DFT results

According to GGA-PBE, the (11-20) facet of AlGaAsSb (P3m1) (d_slab = 8.4 Å) has a surface energy γ of 0.44 J/m2.
According to LDA, the (111) facet of Fe3Ge (Pm-3m) (d_slab = 6.3 Å) (remark: doubtful: it includes the strain energy of another functional's geometry) has a surface energy γ of 2.07 J/m2.
According to PET-OMat-S (machine-learned potential), the (100) surface of Ga2PAs (P-4m2) (13.7 Å film) has a surface energy γ of 0.62 J/m2.
According to GGA-PBEsol, the (10-10) facet of MoVN2 (P-3m1) (d_slab = 4.8 Å) has a surface energy γ of 2.34 J/m2.